Within rev-vdW-DF2//r2SCAN+rVV10, the reaction Ga(CH3)2* → GaCH3* + CH3* (decomposition of an adsorbed fragment; the group's CH3 moves to a surface In atom that is bonded to its site, and its Ga atom bonds to a surface As atom that is two bonds from its site) at two bonded surface atoms (In-CH3 and As-Ga(CH3)2) on otherwise clean InAs(110) (1.57 nm² cell) (remark: not checked against measurements) is found to have a reaction energy ΔE of 0.52 eV and a reaction energy to the product at the most stable site found of 0.20 eV. Within r2SCAN+rVV10//rev-vdW-DF2, the reaction Ru(Me-amd)(CO)* → Ru(CO)* + Me-amd* on Ru(10-15) precovered with 11.8 O per nm² (1.35 nm² cell, Me-amd: N,N'-dimethylacetamidinate) (remark: this method puts whole depositions too far uphill; the layer rearranges into a higher form than its reference, and a lower one may exist; the search may have missed a lower arrangement of the layer) is found to have an energy change of the surface reaction, each species adsorbed on its own of -1.88 eV.